Relaxed structures from a DFT study of XeF2 adsorbed on Ge(100)-(2×1), with one OH and one H on each dimer, and every OH on the same side of the row

They can include metastable forms and reference structures, such as a clean host or a free molecule. Learned potentials proposed many of the starting structures, and made any amorphous part.

A slab (F2Ge56H24O4Xe), relaxed in r2SCAN+rVV10 with the first 32 atoms held:
87
Lattice="11.3135 0 0 0 11.3135 0 0 0 32" pbc="T T F"
H 3.679 0.85 5.012
H 9.329 0.845 5
H 4.81 1.982 5.005
H 10.466 1.981 5.005
H 0.845 3.673 5
H 6.507 3.678 5.011
H 1.98 4.81 5.005
H 7.639 4.811 5.005
H 3.673 6.502 5
H 9.335 6.507 5.012
H 4.809 7.638 5.005
H 10.467 7.639 5.005
H 0.85 9.335 5.012
H 6.502 9.33 5
H 1.982 10.467 5.005
H 7.637 10.466 5.005
Ge 2.828 0 5.94
Ge 8.485 0 5.94
Ge 0 2.828 5.94
Ge 5.657 2.828 5.94
Ge 2.828 5.657 5.94
Ge 8.485 5.657 5.94
Ge 0 8.485 5.94
Ge 5.657 8.485 5.94
Ge 1.414 1.414 7.354
Ge 7.071 1.414 7.354
Ge 4.243 4.243 7.354
Ge 9.899 4.243 7.354
Ge 1.414 7.071 7.354
Ge 7.071 7.071 7.354
Ge 4.243 9.899 7.354
Ge 9.899 9.899 7.354
Ge 11.293 0.021 8.759
Ge 2.806 2.849 8.759
Ge 8.51 2.811 8.759
Ge 0.013 5.636 8.761
Ge 5.638 5.679 8.76
Ge 2.852 8.471 8.762
Ge 8.463 8.505 8.762
Ge 5.674 11.287 8.76
Ge 4.236 1.406 10.087
Ge 7.084 4.254 10.089
Ge 9.89 7.065 10.098
Ge 1.422 9.912 10.095
Ge 9.902 1.414 10.248
Ge 1.406 4.238 10.246
Ge 4.253 7.081 10.249
Ge 7.061 9.888 10.252
Ge 5.684 2.807 11.424
Ge 0.018 8.472 11.442
Ge 2.827 0.009 11.484
Ge 8.47 5.672 11.491
Ge 11.31 2.826 11.715
Ge 2.829 5.66 11.678
Ge 5.658 8.483 11.736
Ge 8.479 11.309 11.69
Ge 4.332 4.164 12.925
Ge 1.478 1.355 13.048
Ge 7.006 1.482 13.004
Ge 9.816 4.307 13.011
Ge 1.36 7.14 13.001
Ge 9.977 9.822 12.963
Ge 4.168 9.973 13.026
Ge 7.132 7.01 13.084
Ge 3.408 2.329 14.226
Ge 0.519 10.762 14.25
Ge 5.146 0.518 14.267
Ge 7.965 3.334 14.278
Ge 6.163 5.087 14.254
Ge 10.825 6.15 14.255
Ge 9.084 7.951 14.251
Ge 2.31 8.999 14.274
F 5.745 8.505 15.205
H 5.509 0.194 15.727
H 8.329 2.958 15.723
H 11.18 5.81 15.714
H 2.651 8.628 15.727
O 3.167 3.058 15.865
O 5.607 5.466 15.925
O 0.045 11.245 15.916
O 8.868 8.558 15.951
H 4.944 4.814 16.193
H 10.678 10.648 16.251
H 2.709 2.463 16.469
H 9.041 7.852 16.583
Xe 5.681 8.488 17.227
F 5.603 8.505 19.217

A slab (F2Ge56H24O4Xe), relaxed in r2SCAN+rVV10 with the first 32 atoms held:
87
Lattice="11.3135 0 0 0 11.3135 0 0 0 32" pbc="T T F"
H 3.679 0.85 5.012
H 9.329 0.845 5
H 4.81 1.982 5.005
H 10.466 1.981 5.005
H 0.845 3.673 5
H 6.507 3.678 5.011
H 1.98 4.81 5.005
H 7.639 4.811 5.005
H 3.673 6.502 5
H 9.335 6.507 5.012
H 4.809 7.638 5.005
H 10.467 7.639 5.005
H 0.85 9.335 5.012
H 6.502 9.33 5
H 1.982 10.467 5.005
H 7.637 10.466 5.005
Ge 2.828 0 5.94
Ge 8.485 0 5.94
Ge 0 2.828 5.94
Ge 5.657 2.828 5.94
Ge 2.828 5.657 5.94
Ge 8.485 5.657 5.94
Ge 0 8.485 5.94
Ge 5.657 8.485 5.94
Ge 1.414 1.414 7.354
Ge 7.071 1.414 7.354
Ge 4.243 4.243 7.354
Ge 9.899 4.243 7.354
Ge 1.414 7.071 7.354
Ge 7.071 7.071 7.354
Ge 4.243 9.899 7.354
Ge 9.899 9.899 7.354
Ge 11.294 0.022 8.762
Ge 2.806 2.848 8.76
Ge 8.512 2.811 8.757
Ge 0.011 5.636 8.761
Ge 5.637 5.68 8.761
Ge 2.853 8.472 8.761
Ge 8.462 8.505 8.762
Ge 5.674 11.285 8.758
Ge 4.235 1.402 10.086
Ge 7.085 4.252 10.085
Ge 9.887 7.066 10.099
Ge 1.425 9.911 10.096
Ge 1.403 4.238 10.245
Ge 4.248 7.08 10.25
Ge 9.902 1.418 10.251
Ge 7.064 9.893 10.253
Ge 5.689 2.799 11.417
Ge 0.02 8.47 11.438
Ge 2.828 0.01 11.491
Ge 8.468 5.667 11.491
Ge 11.307 2.833 11.722
Ge 2.822 5.66 11.678
Ge 5.657 8.484 11.731
Ge 8.485 11.312 11.692
Ge 4.334 4.161 12.906
Ge 7.009 1.483 13.007
Ge 9.817 4.321 13.026
Ge 1.347 7.135 13.005
Ge 9.976 9.813 12.956
Ge 4.172 9.972 13.033
Ge 1.477 1.358 13.055
Ge 7.127 7.007 13.074
Ge 3.414 2.334 14.22
Ge 6.151 5.085 14.248
Ge 0.513 10.762 14.246
Ge 5.152 0.519 14.275
Ge 7.962 3.34 14.283
Ge 10.815 6.167 14.283
Ge 9.062 7.953 14.257
Ge 2.303 8.997 14.267
H 5.512 0.193 15.735
H 8.317 2.961 15.729
H 11.188 5.812 15.73
H 2.634 8.624 15.722
F 5.933 8.544 15.774
O 3.195 3.087 15.852
O 5.532 5.441 15.904
O 8.747 8.503 15.939
O 0.054 11.245 15.915
H 7.795 8.666 16.01
H 4.851 4.788 16.125
H 10.71 10.636 16.273
H 2.73 2.513 16.47
Xe 5.18 8.134 17.624
F 4.455 7.791 19.435

A slab (F2Ge56H24O4Xe), relaxed in r2SCAN+rVV10 with the first 32 atoms held:
87
Lattice="11.3135 0 0 0 11.3135 0 0 0 32" pbc="T T F"
H 3.679 0.85 5.012
H 9.329 0.845 5
H 4.81 1.982 5.005
H 10.466 1.981 5.005
H 0.845 3.673 5
H 6.507 3.678 5.011
H 1.98 4.81 5.005
H 7.639 4.811 5.005
H 3.673 6.502 5
H 9.335 6.507 5.012
H 4.809 7.638 5.005
H 10.467 7.639 5.005
H 0.85 9.335 5.012
H 6.502 9.33 5
H 1.982 10.467 5.005
H 7.637 10.466 5.005
Ge 2.828 0 5.94
Ge 8.485 0 5.94
Ge 0 2.828 5.94
Ge 5.657 2.828 5.94
Ge 2.828 5.657 5.94
Ge 8.485 5.657 5.94
Ge 0 8.485 5.94
Ge 5.657 8.485 5.94
Ge 1.414 1.414 7.354
Ge 7.071 1.414 7.354
Ge 4.243 4.243 7.354
Ge 9.899 4.243 7.354
Ge 1.414 7.071 7.354
Ge 7.071 7.071 7.354
Ge 4.243 9.899 7.354
Ge 9.899 9.899 7.354
Ge 11.29 0.02 8.76
Ge 8.496 2.803 8.761
Ge 2.809 2.851 8.762
Ge 0.029 5.642 8.758
Ge 5.634 5.676 8.761
Ge 2.842 8.457 8.759
Ge 8.465 8.509 8.761
Ge 5.682 11.303 8.761
Ge 4.258 1.433 10.097
Ge 7.058 4.232 10.096
Ge 9.916 7.085 10.087
Ge 1.403 9.888 10.089
Ge 9.889 1.407 10.248
Ge 4.232 7.06 10.25
Ge 7.075 9.909 10.248
Ge 1.421 4.249 10.252
Ge 8.524 5.627 11.414
Ge 2.862 11.283 11.416
Ge 5.64 2.853 11.513
Ge 11.301 8.501 11.495
Ge 8.482 0.003 11.728
Ge 11.307 2.83 11.682
Ge 2.825 5.655 11.736
Ge 5.655 8.483 11.675
Ge 1.502 1.323 12.907
Ge 7.168 6.984 12.899
Ge 6.995 1.493 13.031
Ge 9.837 4.31 13.009
Ge 1.331 7.146 13.026
Ge 4.18 9.957 13
Ge 4.291 4.187 13.112
Ge 9.95 9.836 13.078
Ge 6.245 5.186 14.248
Ge 0.585 10.811 14.228
Ge 5.142 0.494 14.271
Ge 3.322 2.231 14.255
Ge 7.977 3.353 14.279
Ge 10.79 6.167 14.282
Ge 8.977 7.911 14.254
Ge 2.325 8.997 14.273
H 5.492 0.111 15.718
H 8.362 2.997 15.727
H 11.151 5.787 15.726
H 2.696 8.655 15.725
O 6.093 5.991 15.848
O 0.373 0.262 15.855
O 2.754 2.536 15.936
O 8.421 8.314 15.907
H 1.997 1.961 16.123
H 7.694 7.723 16.153
H 5.447 5.578 16.444
H 11.222 11.009 16.481
F 4.477 4.552 17.546
Xe 5.465 2.805 17.778
F 6.481 1.119 18.023

A slab (F2Ge56H24O4Xe), relaxed in r2SCAN+rVV10 with the first 32 atoms held:
87
Lattice="11.3135 0 0 0 11.3135 0 0 0 32" pbc="T T F"
H 3.679 0.85 5.012
H 9.329 0.845 5
H 4.81 1.982 5.005
H 10.466 1.981 5.005
H 0.845 3.673 5
H 6.507 3.678 5.011
H 1.98 4.81 5.005
H 7.639 4.811 5.005
H 3.673 6.502 5
H 9.335 6.507 5.012
H 4.809 7.638 5.005
H 10.467 7.639 5.005
H 0.85 9.335 5.012
H 6.502 9.33 5
H 1.982 10.467 5.005
H 7.637 10.466 5.005
Ge 2.828 0 5.94
Ge 8.485 0 5.94
Ge 0 2.828 5.94
Ge 5.657 2.828 5.94
Ge 2.828 5.657 5.94
Ge 8.485 5.657 5.94
Ge 0 8.485 5.94
Ge 5.657 8.485 5.94
Ge 1.414 1.414 7.354
Ge 7.071 1.414 7.354
Ge 4.243 4.243 7.354
Ge 9.899 4.243 7.354
Ge 1.414 7.071 7.354
Ge 7.071 7.071 7.354
Ge 4.243 9.899 7.354
Ge 9.899 9.899 7.354
Ge 11.287 0.024 8.765
Ge 2.827 2.842 8.762
Ge 8.504 2.802 8.765
Ge 0.007 5.644 8.755
Ge 5.63 5.681 8.764
Ge 2.841 8.463 8.755
Ge 8.474 8.488 8.764
Ge 5.681 11.311 8.751
Ge 4.281 1.434 10.121
Ge 7.063 4.238 10.094
Ge 9.889 7.048 10.132
Ge 1.406 9.89 10.087
Ge 1.404 4.239 10.206
Ge 4.231 7.074 10.248
Ge 7.088 9.92 10.207
Ge 9.89 1.413 10.265
Ge 2.856 11.297 11.424
Ge 5.691 2.861 11.537
Ge 8.465 5.604 11.505
Ge 11.303 8.488 11.479
Ge 5.654 8.543 11.638
Ge 0.016 2.842 11.678
Ge 2.773 5.657 11.674
Ge 8.477 11.293 11.715
Ge 1.486 1.311 12.925
Ge 7.155 7.103 12.922
Ge 4.202 4.159 13.005
Ge 9.873 4.308 13.041
Ge 1.33 7.147 13.018
Ge 9.986 9.842 13.046
Ge 4.177 9.975 12.997
Ge 6.998 1.446 13.056
Ge 5.74 5.618 14.195
Ge 0.61 10.765 14.246
Ge 5.119 0.502 14.302
Ge 3.305 2.248 14.255
Ge 10.795 6.187 14.304
Ge 9.011 7.966 14.273
Ge 2.35 8.979 14.271
Ge 8.622 2.698 14.388
F 9.902 1.411 14.478
F 6.926 4.476 14.909
O 5.147 6.503 15.62
H 5.469 0.112 15.745
H 11.165 5.815 15.747
H 2.73 8.618 15.711
O 2.752 2.755 15.886
H 8.457 2.885 15.892
O 8.489 8.469 15.91
H 10.956 0.515 16.005
O 0.424 11.261 15.96
H 2.159 2.084 16.25
H 4.544 5.979 16.16
H 7.752 7.933 16.225
Xe 5.692 3.171 17.922
